Task: estimate the r²SCAN result for the (110) surface plane of TiTaC₂ (space group P4/mmm, tetragonal) (8.8 Å thick).
Answer: mean nearest-neighbour (NN) spacing 2.130 Å, z_max − z_min of the slab's atomic positions 6.694 Å and minimum distance between any two atoms 2.047 Å

Task: estimate the r²SCAN result for the (001) surface of PtGe2 (space group Pnnm) (4.4 Å film).
Answer: mean nearest-neighbour (NN) spacing 2.469 Å, z_max − z_min of the slab's atomic positions 3.026 Å and minimum distance between any two atoms 2.454 Å